| formula | symmetry | method | remark | top zone-centre optical mode [cm⁻¹] |
|---|---|---|---|---|
| K4CdAs2 | R-3m | DFT (PBEsol) | without LO-TO splitting | 257 |
| Co2MnIn | Fm-3m | DFT (PBEsol) | without LO-TO splitting | 249 |